DFT results

* trigonal Cs2MnF6 [P-3m1]: PBEsol+SOC magnetic moment 0.33 μB/atom
* PdSnTeSe3 [P21]: r²SCAN volume 26.7 Å³/atom
* tetragonal MgCu5Sn [P4/mmm]: HSE formation energy 0.05 eV/atom
* trigonal Ga6TeSe2S3 [P3m1], +0.5% axial strain in the [1-100] direction: HSE06+D3 calculated band gap 0.83 eV